crystal, case, functional, remark, result
amorphous Ga2O3, "O atom (neighbours Ga at 1.89 Å (which has 4 O), Ga at 1.91 Å (4 O), Ga at 2.01 Å (5 O); 1.68 Å from the defect) at an O vacancy (charge +2; the missing O was bonded to 3 Ga; nearest metals Ga at 1.6 Å, Ga at 2.0 Å, Ga at 2.1 Å, Ga at 3.6 Å and Ga at 3.6 Å)", LAK ΔSCF on r2SCAN geometries, "not checked against measurements; a learned potential made the glass; includes a lasting rearrangement of the glass; without the cell's charged background, about 0.2 eV higher per unit of positive charge", O 1s core-level shift (CLS) from the mean O binding energy in the pristine film 0.10 eV
adsorbed Bi cluster of size n = 2 on Rh(111), "most favorable adsorption geometry found, cluster unreacted with the surface", r2SCAN+rVV10, this method missed its lab check; the slab's magnetism may be an artefact, "average adatom–adatom binding energy per atom of the cluster, isolated-adatom reference (positive = attractive) 0.01 eV; dissociation energy for loss of one atom as an isolated adatom 0.02 eV; per-atom atomisation energy of the adsorbed cluster into gas-phase atoms, leaving the clean slab 4.35 eV"